HSE06 ΔSCF on r2SCAN+rVV10 geometries predicts that a surface Zr atom (bonded to 6 O, and to F of the adsorbate; 1.2 Å below the adsorbate-free surface's top heavy atom) beside intact adsorbed CF4 on pristine (-111) facet of m-ZrO2 (adsorbate coverage of 0.75 per nm²) (remark: its lab check passed, but had no case like this; its calibration, in a metal, may not carry over; less sure for a transition metal in a compound) has a BE(Zr 3d5/2) relative to E_vac of the surface prior to adsorption (single-line experimental calibration) of 186.98 eV.